Formula  Space group  Theory  Absorption cross section per unit volume of a small sphere in water from 400 to 700 nm [μm²/μm³]  Absorption cross section per unit volume of a small sphere in water from 700 to 1350 nm [μm²/μm³]
Rh5NbHf2  Pbam  r2SCAN  10  4.5
Ga6Mg6Ca  Immm  r2SCAN  10  1.8
RhVZr2  P4/mmm  r2SCAN  14  4.6
Mo3WV3  P21/m  r2SCAN  10  3.7
InAg3Y4  R-3m  r2SCAN  22  9.5
L10 AgSbTe2  -  r2SCAN+rVV10  29  2.0
GaAuMg  P-62m  r2SCAN  14  3.2
Al5PtHf  P4/mmm  r2SCAN  15  5.2